Simulation summary

Within HSE06, tetragonal ordered SrBr₁.₅Cl₀.₅ in P4̄m2 (remark: doubtful: it includes the strain energy of another functional's geometry) is found to have a mixing energy relative to SrCl₂ and SrBr₂ in the Fm3̄m structure of 11.62 meV/atom.
SrBrCl in F-43m was studied in SCAN0 (remark: doubtful: it includes the strain energy of another functional's geometry), where its mixing energy relative to SrCl₂ and SrBr₂ in the Fm3̄m structure equals 16.89 meV/atom.